We ran AFQMC on cadmium iodide (CdI2) (R-3m) and found that its cohesive energy is 2.019 eV/atom. In experiments on CdI2 (CdI2 type, P-3m1), the cohesive energy is 126 kcal/mol, or 1.821 eV per atom.